crystal; space group; system; theory; remark; result
gaseous In(SH)3⁻; -; doublet, anion of: tris(sulfanyl)indium; ωB97X-D3(BJ); -; "In–S distance (center to ligand) 2.499 Å; bond angle ∠(S–In–S) 106 degrees"
the reaction AlH2(CH3CH(CH3)O)* → AlH2* + CH3CH(CH3)O* on Al-terminated Al3Ti(110); -; -; r2SCAN+rVV10//rev-vdW-DF2; this method puts whole depositions too far uphill; reaction energy with each species adsorbed separately 0.43 eV
elementary step cyclo[C(CHC)CHCHCHCHCH]* → cyclo[C(CC)CHCHCHCHCH]* + H* on the Mo(111) surface; -; -; optB88-vdW//rev-vdW-DF2; the same calculation in rev-vdW-DF2 missed its lab check; E_a from the adsorbed reactant 1.07 eV
Si dangling-bond defect backed by Ge, O and Si, one each, near the interface of HfO2/SiO2 on Si0.5Ge0.5(001) strained to Si; -; 0.4 Å into the Si0.5Ge0.5 from interface 4, the lower (001) face of Si0.5Ge0.5 against SiO2, total charge +1, reaction: Si-H + H in a bond of the channel → bare Si + H2; HSE06; "one path at one site in one model; this method missed its lab check"; "E_a (forward) 1.22 eV; activation energy of the reverse reaction 0.89 eV; ΔE = E_final − E_initial 0.33 eV"
gas-phase ion-pair formation e⁻ + nPrCHO → CH3CH2CH2CO⁺ + H⁻ + e⁻; -; parent molecule: butanal; PBE0-D3(BJ)//ωB97X-D3(BJ); not checked against measurements; thermochemical reaction threshold ΔE(0 K) 9.76 eV
amorphous 1:3:6 indium-gallium-zinc oxide; -; "O atom (bonded to 1 Ga and 3 Zn; 3.96 Å from the defect) at an O vacancy holding two H (charge +2; as one H on metal and a hydroxyl; the missing O was bonded to 1 In, 1 Ga and 1 Zn; nearest metals Ga at 2.1 Å, Zn at 2.5 Å, In at 2.7 Å, Zn at 3.3 Å and Ga at 3.5 Å)"; HSE06 on r2SCAN geometries; "such values missed their lab check; a learned potential made the glass"; C_Q(¹⁷O) -1.31 MHz
one Co atom on free-standing monolayer 1T-TiS2 with one S vacancy in the upper face; -; -; RPBE on r2SCAN+rVV10 geometries; not checked against measurements; "out-of-plane diffusion barrier across the sheet from the top side, from the landing site 1.54 eV; E_b(bottom→top) through the sheet, referenced to the landing site 1.96 eV; E_b for penetration through the sheet, from the most stable site 2.12 eV"
amorphous 2:1:3 indium-gallium-zinc oxide; -; "In atom (bonded to 6 O; 2.93 Å from the defect) at interstitial H (charge -1; as H on metal; nearest metals In at 1.8 Å, In at 2.5 Å, In at 2.9 Å, In at 3.2 Å and Zn at 3.3 Å)"; LAK on r2SCAN geometries; "such values missed their lab check, which had only other elements; a learned potential made the glass; usually not the lowest form at this charge"; ¹¹⁵In nuclear quadrupole coupling constant (C_Q) -98 MHz
InGaZnO4 (indium gallium zinc oxide); P2/m; defect pair of a Zn-on-Ga antisite defect and a Ga-on-Zn antisite defect, Ga and Zn ordered in rows, charge +1, spin 1/2, about C1 symmetry, nucleus: Zn with 4 O at 1.93 to 2.05 Å, part of the defect, 2.49 Å from the atom with the most spin; PBEsol on HSE06 geometries; the isotropic part lacks core polarization; "isotropic hyperfine coupling constant of ⁶⁷Zn -14.4 MHz; Zn-67 anisotropic HFCC A_dip (A∥ = A_iso + 2A_dip) 4.03 MHz"
gas-phase ion-pair formation e⁻ + SiMe3(Me-amd) → SiMe2(Me-amd)⁺ + CH3⁻ + e⁻; -; Me-amd: N,N'-dimethylacetamidinato; B2GP-PLYP-D3(BJ)//ωB97X-D3(BJ); not checked against measurements; thermochemical reaction threshold ΔE(0 K) 7.53 eV
amorphous SiO2 of low density; -; one Ne atom, at one cell's bottleneck, centred 3.08 Å from the nearest atom of the undisturbed glass, closest contact Ne to O 3.08 Å, at the transition state; r2SCAN+rVV10; "the glass is a bond-switching model; the barrier is only a lower bound for its path; a lower path may be missing; the top is approximate, as no saddle converged"; "Bader charge on Ne -0.01 e; largest shift in position of a host atom 0.02 Å; host strain energy 0.00 eV"
Si(110), with one H on each top Si atom; -; "etch step (*Si)SiF3 + HF(g) + NH3(g) → *SiH + NH3(g) + SiF4(g) (HF breaking the last Si-Si back bond, with NH3 as the proton's relay; once the site has reacted with 2 HF), 1.25 nm² cell"; HSE06-D3(BJ)//r2SCAN+rVV10; its k-points omit Γ, so the gap may be too wide; "theoretical initial thin-slab band gap including surface states 2.50 eV; slab HOMO energy vs. vacuum before the reaction step -5.80 eV; slab LUMO energy vs. vacuum before the reaction step -3.30 eV"